Calculated properties

* Fe3Ir (Pmmn): r2SCAN+SOC magnetic anisotropy constant K 5.83 MJ/m³, magneto-crystalline anisotropy energy E$_{MCA}$ 0.61 meV per magnetic atom
* AgBi$_{2}$O$_{6}$Ru (R3): r2SCAN+SOC magnetic anisotropy constant K 0.75 MJ/m³, magneto-crystalline anisotropy energy E$_{MCA}$ 0.66 meV per magnetic atom
* CaMn$_{4}$Si$_{4}$Zr (P4/mmm): r2SCAN+SOC magnetic anisotropy constant K 1.08 MJ/m³, magneto-crystalline anisotropy energy E$_{MCA}$ 0.26 meV per magnetic atom
* Co$_{2}$FeSc$_{2}$ (Immm): r2SCAN+SOC magnetic anisotropy constant K 0.84 MJ/m³, magneto-crystalline anisotropy energy E$_{MCA}$ 0.14 meV per magnetic atom
* Ga$_{2}$Ir$_{4}$NiZn (P4/mmm): r2SCAN+SOC magnetic anisotropy constant K 0.36 MJ/m³, magneto-crystalline anisotropy energy E$_{MCA}$ 0.24 meV per magnetic atom
* Co$_{4}$Fe (I4/m): r2SCAN+SOC magnetic anisotropy constant K 0.24 MJ/m³, magneto-crystalline anisotropy energy E$_{MCA}$ 0.017 meV per magnetic atom, anisotropy field 0.28 T
* Cr$_{3}$Pt$_{5}$ (Cmmm): r2SCAN+SOC magnetic anisotropy constant K 3.20 MJ/m³, magneto-crystalline anisotropy energy E$_{MCA}$ 0.78 meV per magnetic atom, anisotropy field 26 T, κ (magnetic hardness) 6.36, theoretical maximum energy product 20 kJ/m³
* Fe$_{3}$Ti$_{4}$V (P4/mmm): r2SCAN+SOC magnetic anisotropy constant K 0.030 MJ/m³, magneto-crystalline anisotropy energy E$_{MCA}$ 0.020 meV per magnetic atom